DFT results

Compound & System & Functional & Remark & Energy change of the overall reaction per etched atom [eV] \\
\hline
amorphous HfO2 with 6.7 F per nm² & reaction Hf* + 4 F* + HCOOH(g) → Hf vacancy + HfF3(HCOO)(g) + HF(g) at a top Hf atom (originally bonded to 5 F and 1 O), 1.19 nm² cell & ωB97M-V//r2SCAN+rVV10 & r2SCAN+rVV10 missed its lab check on which materials etch; one patch of a glass that a learned potential made; the surface is metastable, as it has a lower form & 4.65 \\